Computed values

Task: estimate the optB88-vdW result for platinum disulfide [P-3m1].
Answer: lowest zone-center optical phonon frequency (negative if imaginary) 288.6 cm-1

Q: What does PET-OMat-S (machine-learned potential) give for FePtPd2Ni4 [Pmm2] (+1% biaxial strain in the (010) plane)?
A: The cell volume per atom is 12.9 Å3/atom.

Task: estimate the PBEsol+D3(BJ) result for lithium indium oxide [I41/amd] (external pressure of 5 GPa).
Answer: electron effective mass m* 0.31 m₀

Q: What does PET-MAD-S 1.6 (machine-learned potential) give for GaAl7P8 [R3m]?
A: The formation enthalpy is -0.71 eV atom⁻¹.

Q: What does LDA give for Ti2CSn MAX phase (+1.6% equibiaxial strain in (0001))?
A: The cell volume per atom is 14.5 Å3/atom.

Task: estimate the HSE06@PBE result for tin nitride [I-43d].
Answer: calculated min. direct gap 0.623 eV
Experiment gives Sn3N4 (γ, spinel, Fd-3m) a band gap of 1.55 eV.

Task: estimate the PBE+U result for Mn3SbF12 [Im-3m].
Answer: formation enthalpy -2.80 eV atom⁻¹

Task: estimate the PBEsol result for KRbAu2O4 [Amm2] (-3% biaxial strain in the (001) plane, other dimensions held).
Answer: calculated bandgap energy 1.47 eV